Calculated properties

ordered W0.25Mo0.75N (Cmm2) was studied in OFR2, where its density of states within about 0.2 eV of the Fermi energy equals 0.554 states/eV per atom.
cubic strontium ferrate(IV) (+4.5% uniaxial deformation along [001]) was studied in HISS, where its density of states within about 0.2 eV of the Fermi energy equals 0.077 states/eV per atom, its spin polarization ratio near the Fermi energy equals 100 %, its maximum atom-resolved spin moment equals 3.747 μB, its strain-induced change in total energy equals 14.39 meV atom⁻¹ and its uniaxial stress (+ tensile, − compressive) equals 8.683 GPa. As measured, unstrained SrFeO3 (perovskite, Pm-3m) has an ordered moment of 2.7 μB (for Fe, 77 K, helical spin structure).
Within r2SCAN meta-GGA, HfMo3Ga2C2 (P3m1) is found to have a density of states within about 0.2 eV of the Fermi energy of 0.426 states/eV per atom.
Sn2Si2CGe3 (Amm2) (-3% uniaxial strain along [001]) was studied in DFT (PBEsol) (remark: doubtful: the k-mesh, or the interpolation on it, may be too coarse), where its density of states within about 0.2 eV of the Fermi energy equals 0.156 states/eV per atom.